## 4H-carborundum [P6₃mc, No. 186], substitutional aluminum impurity at the silicon site complexed with interstitial fluorine, 4H polytype, charge -1, spin 1/2, on the hexagonal site of Si, about C1 symmetry, nucleus: C with 3 Si at 1.83 to 1.90 Å, with the most spin
HSE06 results
remark: this charge is never the stable one
isotropic ¹³C hyperfine coupling constant: 58.1 MHz
b(¹³C) (where A∥ = a + 2b): 57.7 MHz
site spin magnetisation (Voronoi-cell integration): 0.618 electrons
spin-up minus spin-down s occupation in the atom's PAW sphere: 0.019 electrons
p-projected spin magnetization within the atom's PAW sphere: 0.323 electrons